First-principles data

Be2 S7 Zn5 (R3m, rhombohedral), ε_biax = +2% in the (0001) plane by r2SCAN+rVV10 => average volume per atom 18.5 Å³ per atom
YCoAlGa (Cmc21) by PET-OMat-S (machine-learned potential) => average volume per atom 17.6 Å³ per atom